{"formula": "P replacing In near the interface of Al2O3 on In-terminated InP(001)", "case": "interface 1 (Al2O3 on the upper cation-terminated (001) face of InP), 0.4 Å into InP, bonded to 3 O + 2 P", "xc": "HISS", "remark": "one site in one model; one charge is only metastable; a charge may be bound only by the small cell; the same calculation in HSE06 missed its lab check", "thermodynamic charge transition level ε(0/-1) referenced to the InP valence band maximum [eV]": 2.23, "thermodynamic charge transition level ε(0/-2) referenced to the InP valence band maximum [eV]": 2.04}